Calculated properties

* SbGa₂B₂P₅ [R3m, rhombohedral], at 1.5 GPa: optB88-vdW density of states within about 0.2 eV of the Fermi level 0.240 states/eV per atom
* Nb3TiCN2 [Imm2]: MS-B86bl density of states within about 0.2 eV of the Fermi level 0.469 states/eV per atom
* Sn3Ge2C [I-4m2]: HSE density of states within about 0.2 eV of the Fermi level 0.049 states/eV per atom
* Ta₆O [C2/m, monoclinic], -1.2% biaxial strain in the (001) plane: GGA-PBEsol density of states within about 0.2 eV of the Fermi level 0.523 states/eV per atom, energy relative to the unstrained cell 5.046 meV/atom, mean in-plane stress, positive in tension -4.234 GPa
* Fe₂Pt [Cmmm, orthorhombic]: WC density of states within about 0.2 eV of the Fermi level 0.966 states/eV per atom, spin polarisation near the Fermi level -55.86 %, largest spin moment on one atom 2.737 μB
* LaPdGe [P63/mmc]: MS1 density of states within about 0.2 eV of the Fermi level 0.956 states/eV per atom
* NbCo₃Al₂ [P4/mmm, tetragonal], at 5 GPa: LDA density of states within about 0.2 eV of the Fermi level 0.501 states/eV per atom
* ordered SrNiSi₂.₅Ge₀.₅ [Amm2, orthorhombic], at 6 GPa: BEEF-vdW density of states within about 0.2 eV of the Fermi level 0.308 states/eV per atom
* ordered Cd₀.₅Zn₀.₅PbAs₂ [I4̄, tetragonal], on the lattice of MgZnPb2As4: AM05 density of states within about 0.2 eV of the Fermi level 0.074 states/eV per atom
* Ru₂AlSi₂ [P3̄m1, trigonal], on the lattice of Co2AlSi2: HSE density of states within about 0.2 eV of the Fermi level 0.360 states/eV per atom
* Mg2Sc3Ag [P4/mmm]: r2SCAN+D3(BJ)-ATM density of states within about 0.2 eV of the Fermi level 0.868 states/eV per atom
* IrCuAl₂ [Cmme, orthorhombic]: MS0 density of states within about 0.2 eV of the Fermi level 0.080 states/eV per atom
* Y₃NiAl₅ [P6̄2m, hexagonal]: SCAN density of states within about 0.2 eV of the Fermi level 0.307 states/eV per atom
* hexagonal Mn3Ge [P63/mmc], +1.6% biaxial strain in the (0001) plane: GGA-PBEsol density of states within about 0.2 eV of the Fermi level 1.258 states/eV per atom, spin polarisation near the Fermi level 47.64 %, largest spin moment on one atom 1.500 μB, energy relative to the unstrained cell 7.465 meV/atom, mean in-plane stress, positive in tension 6.511 GPa [experiment: unstrained Mn3Ge (D0_19, P63/mmc): ordered moment 2.4 μB (for Mn, 77 K, composition Mn3.4Ge)]
* La₃RuZn₂ [P4/mmm, tetragonal], -1.6% biaxial strain in the (001) plane: OFR2 density of states within about 0.2 eV of the Fermi level 0.999 states/eV per atom, energy relative to the unstrained cell 3.770 meV/atom, mean in-plane stress, positive in tension -1.143 GPa
* TiCu₂Ga [F4̄3m, cubic]: r²SCAN density of states within about 0.2 eV of the Fermi level 0.485 states/eV per atom, mean Fermi velocity 4.041 10⁵ m/s, Drude plasma energy (mean over directions) 4.435 eV, resistivity times mean free path, ρλ (mean over directions) 11.52 10⁻¹⁶ Ω m²